crystal; symmetry; functional; result
IrLa4Se3; No. 65; r2SCAN+rVV10; "Ep,mid/Ep,max of the three principal plasma energies 1; α_sol (flat surface) 65 %; light transmittance τv of a layer of thickness 10 nm under daylight illumination 65 %; plasmonic figure of merit −ε′/ε″ at 633 nm 0.00; reflectance at 633 nm 21 %; difference in %R between polarizations (λ = 633 nm) 1 points"
Bi5Cu4S10; C2/m; r2SCAN meta-GGA; "Ep,mid/Ep,max of the three principal plasma energies 0.81; α_sol (flat surface) 64 %; light transmittance τv of a layer of thickness 200 nm under daylight illumination 0.00 %; plasmonic figure of merit −ε′/ε″ at 555 nm 0.00; reflectance at 555 nm 40 %; difference in %R between polarizations (λ = 555 nm) 4 points"
ordered VW0.5Mo0.5; No. 216; r2SCAN meta-GGA; "Ep,mid/Ep,max of the three principal plasma energies 1; α_sol (flat surface) 35 %; light transmittance τv of a layer of thickness 200 nm under daylight illumination 0.00 %; plasmonic figure of merit −ε′/ε″ at 555 nm 0.00; reflectance at 555 nm 58 %; difference in %R between polarizations (λ = 555 nm) 0 points"
CuNbTe2; No. 11; r2SCAN meta-GGA; "Ep,mid/Ep,max of the three principal plasma energies 0.84; α_sol (flat surface) 60 %; light transmittance τv of a layer of thickness 200 nm under daylight illumination 0.00 %; plasmonic figure of merit −ε′/ε″ at 555 nm 0.00; reflectance at 555 nm 42 %; difference in %R between polarizations (λ = 555 nm) 8 points"
Sb3SiSe6; R3; r2SCAN meta-GGA; "Ep,mid/Ep,max of the three principal plasma energies 1; α_sol (flat surface) 58 %; plasmonic figure of merit −ε′/ε″ at 1064 nm 0.00; reflectance at 1064 nm 37 %; difference in %R between polarizations (λ = 1064 nm) 0 points"
Fe4Ni5; I4/mmm; r2SCAN meta-GGA; "Ep,mid/Ep,max of the three principal plasma energies 0.95; α_sol (flat surface) 34 %; light transmittance τv of a layer of thickness 10 nm under daylight illumination 16 %; plasmonic figure of merit −ε′/ε″ at 633 nm 0.14; reflectance at 633 nm 61 %; difference in %R between polarizations (λ = 633 nm) 2 points"
Cu4Hf3Si4; No. 71; r2SCAN meta-GGA; "Ep,mid/Ep,max of the three principal plasma energies 0.83; α_sol (flat surface) 48 %; light transmittance τv of a layer of thickness 200 nm under daylight illumination 0.00 %; plasmonic figure of merit −ε′/ε″ at 555 nm 0.00; reflectance at 555 nm 49 %; difference in %R between polarizations (λ = 555 nm) 6 points"
theta-copper dialuminide; No. 140; r2SCAN meta-GGA; "Ep,mid/Ep,max of the three principal plasma energies 0.94; α_sol (flat surface) 23 %; light transmittance τv of a layer of thickness 200 nm under daylight illumination 0.00 %; plasmonic figure of merit −ε′/ε″ at 555 nm 0.38; reflectance at 555 nm 73 %; difference in %R between polarizations (λ = 555 nm) 12 points"
413 MAX phase AlN3Ti4; -; r2SCAN meta-GGA; "Ep,mid/Ep,max of the three principal plasma energies 0.96; α_sol (flat surface) 39 %; light transmittance τv of a layer of thickness 10 nm under daylight illumination 22 %; plasmonic figure of merit −ε′/ε″ at 633 nm 0.354; reflectance at 633 nm 66 %; difference in %R between polarizations (λ = 633 nm) 10 points"
Nb5Sb4; No. 87; r2SCAN meta-GGA; "Ep,mid/Ep,max of the three principal plasma energies 0.87; α_sol (flat surface) 47 %; light transmittance τv of a layer of thickness 10 nm under daylight illumination 25 %; plasmonic figure of merit −ε′/ε″ at 633 nm 0.00; reflectance at 633 nm 50 %; difference in %R between polarizations (λ = 633 nm) 3 points"
B2NbNi; No. 62; r2SCAN meta-GGA; "Ep,mid/Ep,max of the three principal plasma energies 0.83; α_sol (flat surface) 44 %; light transmittance τv of a layer of thickness 200 nm under daylight illumination 0.00 %; plasmonic figure of merit −ε′/ε″ at 555 nm 0.00; reflectance at 555 nm 53 %; difference in %R between polarizations (λ = 555 nm) 3 points"
Nb3As; P42/n; r2SCAN meta-GGA; "Ep,mid/Ep,max of the three principal plasma energies 0.99; α_sol (flat surface) 39 %; light transmittance τv of a layer of thickness 10 nm under daylight illumination 17.8 %; plasmonic figure of merit −ε′/ε″ at 555 nm 0.02; reflectance at 555 nm 57 %; difference in %R between polarizations (λ = 555 nm) 4 points"